Simulation summary

- SbBr$_3$ (021) in Pnma: r²SCAN+rVV10 γ$_{surf}$ 0.2 J m⁻²
- Rb2TiTe3O12 in R-3m: DD-RSH-CAM with spin-orbit coupling calculated bandgap energy 5.1 eV
- Ba$_3$HoCr$_4$(PO$_4$)$_8$ in C2: r²SCAN+U (remark: 4f moments left out; the magnetic order is undecided) maximum atomic magnetic moment μ$_{max}$ 2.29 μB, magnetic polarization J 0.17 T, min(E$_{non}$-FM) − E$_{FM}$ 0.0 meV per magnetic atom
- ZnMoTeO$_6$ in P2$_1$2$_1$2: the RPA on parting layers (on PBEsol's orbitals, with r²SCAN+rVV10's spacing and relaxation) ACFDT-RPA exfoliation energy E$_{exf}$ 24.3 meV/Å^2
- CsSbSe$_2$ in P2$_1$/c: an optimally tuned hybrid (PBE-based, with a spin-orbit correction) min. direct gap minus E$_g$ (optimally tuned hybrid DFT) 0.26 eV
- L10 PdZn: r²SCAN with the RPA's correction mean formation energy of a set of vacancies (RPA-corrected) 1.20 eV
- Mn3CrSe6 in R-3: r²SCAN+rVV10 maximum atomic magnetic moment μ$_{max}$ 4.03 μB, magnetic polarization J 0.85 T, absolute DOS spin polarization at E$_F$ 100 %, min(E$_{non}$-FM) − E$_{FM}$ 44 meV per magnetic atom
- Ni6GaSi in Fm-3m: r2SCAN maximum atomic magnetic moment μ$_{max}$ 0.26 μB, magnetic polarization J 0.17 T, absolute DOS spin polarization at E$_F$ 70 %, min(E$_{non}$-FM) − E$_{FM}$ 10 meV per magnetic atom
- CeNBr in P4/nmm, F$_{\mathrm{i}}$: the study of a defect (r²SCAN, against HSE06's band edges) defect formation energy at mid-gap under the most favorable growth conditions 2.46 eV, interstitial formation energy at mid-gap (elemental reference) -2.49 eV
- BaAu11Zn in C2/m, (001) surface: RPBE (remark: on the BaAu2 side of (001), C next to Au, O to Au and Ba) dissociation barrier of adsorbed CO (RPBE) 3.88 eV, RPBE energy barrier for dissociative chemisorption of CO(g) 3.55 eV, dissociative chemisorption energy of CO with fragments on neighbouring sites at the RPBE level 3.06 eV, CO dissociation TS energy (RPBE) 3.549 eV
- Sc$_8$Ti$_9$PtB$_{36}$ in R$\bar{3}$m: r2SCAN magnetic moment per atom 0.0 Bohr magnetons per atom
- Na3Ca2BiO6 in Fddd, (102) surface: r2SCAN (remark: may be polar) γ$_{surf}$ 1.0 J m⁻²
- Nd$_3$SbSe$_2$ in Immm: r2SCAN ρ 6.87 g/cm³, decomposition energy ΔE$_d$ (compound minus competing phases) 7 meV atom⁻¹, total DOS at the Fermi energy 0.43 per eV per atom
- Rb$_2$AgPS$_4$ in P$\bar{1}$: an optimally tuned hybrid (PBE-based) tuned short-range Fock exchange fraction α 36.4 %, Wannier function spread (tuning orbital) 2.96 Å²
- Mo2Ga2C in P63/mmc: r2SCAN mean atomic volume 14 Å³ per atom
- Nb$_3$GaSi (120) in Cmmm: r2SCAN work function Φ 4.3 eV
- ordered Mg$_{1.5}$Zn$_{0.5}$Ag$_3$ in P4mm: r2SCAN magnetic moment per atom 0.0 Bohr magnetons per atom
- Ag2BeSiS4 in Pc, (010) surface: r2SCAN (remark: on (010), C next to Be, H to S) r2SCAN CH$_4$(g) dissociative chemisorption barrier 1.768 eV, DFT-r2SCAN reaction barrier for CH$_4$ dissociation from the adsorbed molecular precursor 1.87 eV, r²SCAN transition state energy for dissociative chemisorption of CH$_4$ 1.77 eV, final-state energy for CH$_4$ dissociation onto adjacent sites (r2SCAN) 1.30 eV
- Cs$_5$GeAs$_3$ (001) in Pnma: the study of adsorption in HSE06+D4 (starting from r²SCAN's structures) adsorption energy of sulfur from HSE06 with the D4 dispersion correction -1.53 eV
- Ag2ZnSnTe4 in I-4: HSE06 calculated minimum direct band gap 0.85 eV
- Zr4FePt in I422: r2SCAN bulk modulus 124 GPa
- Pd$_2$Be in I4/mmm: r2SCAN bulk modulus 182 GPa
- C4N5S3 in P-1: r²SCAN+rVV10 maximum atomic magnetic moment μ$_{max}$ 0.17 μB, magnetic polarization J 0.00 T
- BaSrGdBiO6 in P-1: r²SCAN+rVV10 (remark: the magnetic order is undecided) maximum atomic magnetic moment μ$_{max}$ 6.83 μB, magnetic polarization J 0.00 T, min(E$_{non}$-FM) − E$_{FM}$ 0.0 meV per magnetic atom